Computed values

| crystal | symmetry | system | method | remark | result |
|---|---|---|---|---|---|
| CaBa₄Te₅ | - | (11-20) surface slab, thickness ≈ 10 Å, indexed as {110} in the underlying cubic cell, Pb substituted for the outermost Ba | GGA-PBEsol | - | theoretical energy band gap 0.8 eV |
| monoclinic OsScCa₂O₆(010) surface | #14 | slab thickness = 8.4 Å | HSE | not the ground state | avg. NN distance rNN 1.995 Å; film thickness (nucleus to nucleus) 7.450 Å; minimum nearest-neighbour distance 1.835 Å |
| monoclinic WHfS₄(001) surface | #4 | slab thickness = 11.7 Å | r²SCAN | - | electron work function 4.8 eV |
| monoclinic Y₂Mg₃Si₃N₈ | #6 | neutral Si-site vacancy (V_Si) (site 2 of 2), 32-atom supercell | PBE0 | - | theoretical widest band gap in the vicinity of the Fermi level 0.739 eV; theoretical occupied-unoccupied gap 0.000 eV; net magnetic moment of the simulation cell (spin only) 4 μ_B; largest on-site spin moment 0.658 μ_B |
| tetragonal NbZr₂Si₂ | #127 | W on the Nb site (W_Nb), site fraction 1/6 | r²SCAN | - | DOS near EF (about ±0.4 eV) 0.418 states/eV per atom |
| WC-type ZrTe | - | W on the Zr site (W_Zr), site fraction 1/18 | PET-OMAD-S (machine-learned potential) | - | substitution energy E_sub 4.2 eV |
| rhombohedral TaBiBa₂O₆ | - | La on the Ba site (La_Ba), site fraction 1/8 | GGA-PBEsol | - | substitution energy E_sub 0.2 eV |
| orthorhombic KO(110) surface | #64 | slab thickness = 4.8 Å | DFT-LDA | doubtful: it includes the strain energy of another functional's geometry | specific surface energy 0.4 J/m² |